Simulation summary

With r²SCAN+U, we obtain for Li3TiV3O8 in C2/m an effective density of valence states at 300 K of 8.1e+19 per cm³, a distance to the next valence band of its spin of 0.19 eV and a distance to the valence top of the other spin of 0.15 eV.
With r²SCAN+U, we obtain for RbBaCrO4 in Pnma an effective density of valence states at 300 K of 1e+20 per cm³, a distance to the next valence band of its spin of 0.00 eV and a distance to the valence top of the other spin of 2.51 eV.
Calculations on Rb3AmV2O8 in P-3m1 with DFT-r2SCAN yield an effective density of valence states at 300 K of 1.1e+21 per cm³, a distance to the next valence band of its spin of 0.00 eV and a distance to the valence top of the other spin of 2.20 eV.
Calculations on Cs2LiTi3F12 in R-3m with r²SCAN+U yield an effective density of valence states at 300 K of 5.2e+20 per cm³ and a distance to the next valence band of its spin of 0.19 eV.